Sr3Sc2O5S (P4/mmm), (001) biaxial strain, ε = +1.5% by DFT (PBEsol) (remark: without LO-TO splitting) => highest phonon wavenumber at q = 0 (without LO–TO splitting) 735 cm⁻¹